First-principles data

We ran PBEsol on HSE06 geometries on interstitial H (charge +1; 3.3 Å into the amorphous SiO2 from the interface; nearest its centre are H at 0.0 Å, O at 1.0 Å and Si at 2.3 Å) in a stack of amorphous Al2O3 on an amorphous SiO2 substrate (remark: atoms' shifts narrowly missed their lab check; one small model of the interface) and found that its initial-state O 1s binding-energy shift caused by the defect (one atom 3.2 Å from the defect's centre) is 0.72 eV, its initial-state O 1s binding-energy shift caused by the defect (one atom 3.3 Å from the defect's centre, the lower in value of 2 sorts there) is 0.70 eV, its initial-state O 1s binding-energy shift caused by the defect (one atom 3.3 Å from the defect's centre, the higher in value of 2 sorts there) is 1.12 eV, its initial-state O 1s binding-energy shift caused by the defect (one atom 3.4 Å from the defect's centre, the 3rd highest in value of 3 sorts there) is 0.68 eV, its initial-state O 1s binding-energy shift caused by the defect (one atom 3.4 Å from the defect's centre, the 2nd highest in value of 3 sorts there) is 1.19 eV and its initial-state O 1s binding-energy shift caused by the defect (one atom 3.4 Å from the defect's centre, the highest in value of 3 sorts there) is 1.29 eV.
We ran DFT-r2SCAN on an In atom (bonded to 6 O; 2.90 Å from the defect) at interstitial H (charge +1; as a hydroxyl; nearest metals Ga at 2.4 Å, In at 2.6 Å, In at 2.8 Å, In at 2.9 Å and Zn at 3.2 Å) in In-Ga-Zn oxide (amorphous, 10:1:1 metal atomic ratio) (remark: not checked against measurements; a learned potential made the glass; includes a lasting rearrangement of the glass; without the cell's charged background, about 0.2 eV higher per unit of positive charge; with the core hole its sign may differ) and found that its initial-state In 1s binding-energy shift (relative to its element's mean in the defect-free film) is -0.74 eV and its initial-state In 1s binding-energy shift (relative to the same atom without the defect) is -0.32 eV.
We ran rev-vdW-DF2 on the band of the rock of CH3 bonded to Al (mixed with the motion of the slab's own bonds; the higher in wavenumber of 2 such; 2 modes per cell) at the reacting site after the step Hf-O-H* + AlMe3 → Hf-O-AlMe2* + CH4 (earlier: HfCl4 binds at O-H and loses Cl as HCl, then H2O replaces the grafted group's Cl with OH, releasing HCl (three times)) on low-cristobalite SiO2(101) (single-silanol coverage: 4.9 nm⁻²) (1.6 nm² supercell) (remark: such values missed their lab check in r2SCAN+rVV10; the product may have lower forms; less sure, as it couples to atoms that were held) and found that its harmonic wavenumber (intensity-weighted mean) is 704 cm-1.
When Al-site Ta in AlN (charge +1, spin 1/2, about Cs symmetry, nucleus: Al with 4 N at 1.87 to 1.91 Å, 3.03 Å from the atom with the most spin) is calculated with DFT-HSE06, the net spin on the atom (in its Voronoi cell) is 0.011 electrons, the net s spin on the atom (in its PAW sphere) is 0.004 electrons, the net p spin on the atom (in its PAW sphere) is 0.001 electrons and the net d spin on the atom (in its PAW sphere) is 0.003 electrons.
When Zr-site Ag in monoclinic ZrO2 in P21/c (spin magnetic moments of 1 and 0 μB in charge states -2 and -3, respectively) is calculated with DFT-r2SCAN, the mass-weighted displacement ΔQ between the charge states (-2/-3) is 4.52 amu^½ Å and the largest displacement of an atom between the charge states (-2/-3) is 0.40 Å.
When a Zn atom (bonded to 4 O; 3.41 Å from the defect) at an O vacancy holding one H (charge +1; as H on metal; the missing O was bonded to 3 Ga; nearest metals Ga at 1.6 Å, Ga at 2.7 Å, Ga at 3.2 Å, Ga at 3.4 Å and Zn at 3.4 Å) in gallium zinc oxide (amorphous, 2 Ga per 1 Zn) is calculated with HSE06 on r2SCAN geometries (remark: such values missed their lab check; a learned potential made the glass), the quadrupole coupling C_Q of ⁶⁷Zn is 21.6 MHz.
When O interstitial near the interface of noncrystalline SiO2 on noncrystalline InGaZnO4 (model 2) (1.1 Å from interface 2 in a-SiO2, coordinated by 1 In and 1 O in the +1 charge state and by 3 In in the -2 charge state) is calculated with DFT-HSE06 (remark: one site in one model; a metastable level; the glass itself may hold the carrier; includes a wider rearrangement of the stack; the defect moves or rebonds away from this site; not converged with the cell's size; this method missed its lab check; includes rebonding), the vertical level above valence band of amorphous InGaZnO4 (charge -1 to -2) is 3.10 eV, the relaxation energy after the vertical transition (charge -1 to -2) is 2.13 eV and the mass-weighted displacement ΔQ between the charge states (-1/-2) is 8.9 amu^½ Å.
When the Ge–P complex (Ge(Si)–P(Si)) in 4H-SiC in P63mc (4H polytype, charge state +1, point group Cs) is calculated with PBEsol at r2SCAN's lattice, the mean distance from P to 4 C neighbours (for the defect's P) is 1.815 Å.